DFT results

At the DFT (r2SCAN) level, Mo6 Se8 Sn1 [#148] shows an unscreened Drude plasma energy of 1.27 eV, a smallest eigenvalue of the unscreened plasma frequency tensor of 1.14 eV, a lowest plasmon energy ħω_pl of 22.30 eV, a percentage of solar radiation absorbed by an opaque slab of 58 %, a daylight transmittance of a 10 nm film of 31 % and a hyperbolic bandwidth of 0.00 eV.
According to r²SCAN+rVV10, La1 P2 S7 Tl2 [#12] has a m_e* of 1.20 m_0.
At the r²SCAN+rVV10 shifted to the HSE06 gap level, olivine-type Ca2SiSe4 shows an absorption threshold for vertical transitions at α = 1 μm⁻¹ of 3.82 eV, a computed energy difference ΔE (absorption onset minus band gap) of 0.36 eV, an absorption threshold for vertical transitions at α = 10 μm⁻¹ of 4.21 eV, a linear absorption coefficient (direct transitions, 589 nm) of 0.00 per μm and a limiting efficiency of a 0.5-micrometre-thick solar cell based on the direct absorption spectrum of 0.4 %.
According to DFT (r2SCAN), Ti1 V5 [#65] has a resistivity × MFP, worst axis of 10.7 ×10⁻¹⁶ Ω m².
According to DFT (r2SCAN), TiAu2 [I4/mmm] has a nearest-neighbour Ti–Au distance of 2.81 Å.
According to DFT (r2SCAN), C1 Ca1 Rh3 [#221] has a Ca 3d PDOS at E_F (states/eV/Ca atom) of 0.094, a Rh 4d PDOS at E_F (states/eV/Rh atom) of 1.09 and a C 2p PDOS at E_F (states/eV/C atom) of 0.043.
According to DFT (r2SCAN), Cr2 In1 K1 O8 [#148] has a nearest-neighbour Cr–O distance of 1.60 Å, a nearest-neighbour In–O distance of 2.15 Å and a nearest-neighbour K–O distance of 3.01 Å.
According to DFT (r2SCAN), Cu2 La1 Sb1 Sn1 [#129] has a ΔH_f of -0.60 eV/atom.
According to r²SCAN shifted to the HSE06 gap with spin–orbit coupling, C16H22O10Pb2 [#2] has an absorption threshold for vertical transitions at α = 1 μm⁻¹ of 4.21 eV, a computed energy difference ΔE (absorption onset minus band gap) of 0.02 eV, an absorption threshold for vertical transitions at α = 10 μm⁻¹ of 4.67 eV, a linear absorption coefficient (direct transitions, 589 nm) of 0.00 per μm and a limiting efficiency of a 0.5-micrometre-thick solar cell based on the direct absorption spectrum of 0.0 %.
According to DFT (r2SCAN), Ca4CuAuN2 [Amm2] has a ΔH_f of -0.75 eV/atom.
At the DFT (r2SCAN) level, Mn1 Na1 S1 Se1 [#59] shows a m_e* of 0.92 m_0.
According to DFT (r2SCAN), Fe1 Ru4 Ti5 [#123] has a DOS at the Fermi level of 0.26 per eV per atom.